Computed values

A (110)-oriented surface of tetragonal W4Pt5Cu (space group P4/mmm, tetragonal) (7.7 Å thick film) was studied in HISS, where its calculated E_gap equals 0.00 eV.
Within HSE06, the (10-10) surface of Ta4Nb5 (space group P-3m1) (8.0 Å film) is found to have a calculated E_gap of 0.00 eV.
Within r²SCAN+D3(BJ), a (010)-oriented surface of monoclinic Zr8CN2 (space group C2/m, monoclinic) (11.5 Å thick film) is found to have a calculated E_gap of 0.00 eV.
A (11-20) thin film of PdAuCuSn2 (≈9-Å-thick layer, indices in the ordered crystal's lattice basis) was studied in HSEsol, where its calculated E_gap equals 0.00 eV.
Within HSE06, a (010)-oriented surface of monoclinic Cs2PbSn2Te4 (space group C2/m, monoclinic) (4.4 Å thick film) is found to have a calculated E_gap of 1.37 eV.
Within r2SCAN, tetragonal CsI2F (space group P4/mmm, tetragonal) is found to have a calculated E_gap of 1.50 eV.
Ta6RhSb (space group P-4m2) was studied in r2SCAN, where its calculated E_gap equals 0.00 eV.
A (010)-oriented surface of monoclinic ordered Hg0.25Zn0.75S0.25Se0.75 (space group Cm, monoclinic) (4.0 Å thick film) was studied in PBEsol, where its calculated E_gap equals 2.01 eV.